DFT results

* IrRh3 (Pmmm, orthorhombic), (110) surface plane, 10.9 Å slab: DFT-PBEsol (remark: doubtful) DOS within ~0.2 eV of E_F 1.349 states/eV per atom